When a substitutional As impurity at the Ge site (AsGe) (next to 2 Si and 2 Sn) in SnSi₃CGe₃ (space group Pm) (16.7% As doping) is calculated with WC, the density of states N(E) averaged over approximately EF ± 0.4 eV is 0.183 states/eV per atom. We ran EAM (force field) on a B2 TiCo(110) slab (thickness t = 12.7 Å) and found that its E_surf is 1.7 J/m2. When a ZrHfSi₂(010) slab (space group P2₁/m) (thickness t = 5.7 Å) is calculated with DFT-PBE, the density of states N(E) averaged over approximately EF ± 0.2 eV is 0.404 states/eV per atom. We ran HSE03 on a (101̄0) slab of AlGaInAs₃ (thickness ≈ 7 Å, indices referred to the ordered cell, P substituted for the outermost As) and found that its CBM depth below vacuum is 3.8 eV. We ran revPBE on AlGaPSb (space group R3m) and found that its calculated bandgap energy is 0.5 eV. We ran HSE06@PBE on MgCd2PAs (space group P3m1) (remark: doubtful: the step to a band edge, which was taken from another method's bands, may not hold here) and found that its calculated bandgap energy is 0.8 eV. We ran HSE06@PBE on a hafnium zirconate(001) slab (space group P2₁/m) (thickness t = 14.3 Å) (remark: doubtful: the cells may differ in a second way, such as a distortion that only some of them made, so their differences needn't come from the stated change) and found that its calculated Eg (direct) is 5.553 eV. When the (010) surface of Cs2ZrPAs (space group Immm) (8.0 Å film) is calculated with RPBE, the density of states N(E) averaged over approximately EF ± 0.2 eV is 1.060 states/eV per atom. When CdCs₂F₄ (space group I4/mmm) is calculated with DFT-PBE, the incompressibility is 32 GPa. We ran DFT-PBE on a substitutional C impurity at the N site (CN) in δ-hafnium(III) nitride (substitution level 1/16) and found that its unit-cell parameter a is 4.555 angstrom, its mean distance between the dopant and its 6 nearest neighbours is 2.256 angstrom and its volume change per atom is 0.450 %. When a magnesium metastannate(001) slab (space group C2/m) (thickness t = 18.1 Å) is calculated with DFT-PBEsol, the calculated Eg (direct) is 2.002 eV. We ran DFT-PBE on a ThCr2Si2-type Pd₂LaAs₂(100) slab (thickness t = 8.7 Å) and found that its workfunction is 3.9 eV.